DFT results

A Cd substitutional on Ni (CdNi) in BiNiF6 [No. 148] (substitution level 1/4) was studied in r²SCAN+SOC, where its density of electronic states g(E) within roughly 0.4 eV on either side of the Fermi level equals 0.148 states/eV per atom and its largest orbital moment magnitude on any atom equals 0.037 μB.
A neutral Ge antisite on the Ni site (GeNi) (site 2 of 3) in Ru3Pd2Ni3Ge8 [No. 6] (32-atom host supercell) was studied in r²SCAN-L, where its density of electronic states g(E) within roughly 0.4 eV on either side of the Fermi level equals 0.383 states/eV per atom.